First-principles data

formula, symmetry, case, expt., functional, remark, formation energy [eV/atom]
Li₄LuSc₃Te₈, #12, -, -, PBEsol, -, -1.19
GePtSiTi₂, #71, -, -, r2SCAN, -, -0.83
CsRbCdNiF6, F-43m, spins ferromagnetic, -, HSE06, doubtful: it includes the strain energy of another functional's geometry, -2.60
Ag₇Sn₂, #164, -, -, r2SCAN, -, 0.05
MnS₂, #42, -, "MnS2 (hauerite, Pa-3): formation enthalpy -223.8 kJ/mol (298 K)", rev-vdW-DF2, doubtful: it relaxed to a cell whose proportions differ from the given one's by over 8%, -0.63
GeMnSe₄, #12, -, -, r2SCAN+rVV10, -, -0.44
Fe4Ga3Si, Im-3m, -, -, MACE-MPA-0 (machine-learned potential), -, -0.13
ordered Ba₀.₅Sr₀.₅SnSe₂, #10, -, -, PET-MAD-S 1.6 (machine-learned potential), -, -1.35
Ag₂Al₃Sr, #191, -, -, HSE06, doubtful: it includes the strain energy of another functional's geometry, -0.29
Ag₂CuSn₃, #167, -, -, rMS-RPBEl, doubtful: it includes the strain energy of another functional's geometry, 0.00
LaNiSi, #109, -, -, HSE06, -, -0.75
AgMn₂S₄Sn, #121, -, -, vdW-DF-C09, doubtful: it includes the strain energy of another functional's geometry, -0.48
As₂Cr, #12, -, -, PBEsol, -, -0.19
Co₃MnRu₂, #12, -, -, r2SCAN, doubtful, 0.13
CoMnSi₂Zr, #119, -, -, r2SCAN, doubtful, -0.66
HfS₄V, #82, FM state, -, PBEsol, -, -0.84